Crystal & Symmetry & Case & Functional & Paramagnet's largest lasting local moment along one axis by DMFT [μB] & Largest instantaneous local moment along one axis by DMFT [μB] \\
\hline
orthorhombic barium copper oxide BaCu$_2$O$_3$ & Cmmm, No. 65 & double counting: following, kelvin: 600 & PBEsol+DMFT at 600 K, paramagnetic & 0.8 & 0.92 \\